DFT-r2SCAN predicts that the (201) surface of Li3Cu2O4 (C2/m) has a work function of 3.76 eV.